Co<sub>3</sub>Ta<sub>4</sub> (P6/mmm, No. 191) was studied in r2SCAN+rVV10, where its G equals 119 GPa and its E equals 302 GPa.
Within r²SCAN, Hf<sub>3</sub>Ge (Pm-3m, No. 221) is found to have a G of 57 GPa and an E of 149 GPa.
Measurements on Te (P3121) find a shear modulus of 16.7 GPa (polycrystal, 298 K) and a Young's modulus of 42 GPa (hexagonal). trigonal Te (P3121) was studied in r2SCAN+rVV10, where its G equals 16 GPa and its E equals 39 GPa.
Within r2SCAN+rVV10, Na<sub>2</sub>K<sub>2</sub>OBr<sub>2</sub> (I4/mmm, No. 139) is found to have a G of 13 GPa and an E of 34 GPa.
Within r²SCAN, Tl<sub>2</sub>Ti<sub>6</sub>O (I4/mmm, No. 139) is found to have a G of 51 GPa and an E of 136 GPa.
L12 Pt<sub>3</sub>Ti was studied in r²SCAN, where its G equals 119 GPa and its E equals 308 GPa.
Within r²SCAN, Mg7In4 (P-6m2) is found to have a G of 23 GPa and an E of 59 GPa.
NiUAs<sub>2</sub> (P4/nmm, No. 129) was studied in GGA-PBEsol, where its G equals 62 GPa and its E equals 161 GPa.
Within r²SCAN, Nb<sub>12</sub>Li<sub>7</sub>O<sub>24</sub> (P-1, No. 2) is found to have a G of 72 GPa and an E of 180 GPa.
Within r²SCAN, Rh<sub>2</sub>FeSr<sub>4</sub>O<sub>9</sub> (P321, No. 150) is found to have a G of 58 GPa and an E of 150 GPa.
Within r2SCAN+rVV10, Sc<sub>3</sub>Ge<sub>7</sub> (Cmmm, No. 65) is found to have a G of 49 GPa and an E of 125 GPa.
Sn<sub>2</sub>Pd<sub>3</sub>P (Cmc2<sub>1</sub>, No. 36) was studied in r²SCAN, where its G equals 41 GPa and its E equals 111 GPa.